| crystal | space group | method | result |
|---|---|---|---|
| Cu₉Al₂In intermetallic | Immm | PET-OMat-S (machine-learned potential) | bulk modulus 124 GPa |
| ReAl₁₂ intermetallic | Im-3 | DFT-PBEsol | calculated band gap 0.00 eV |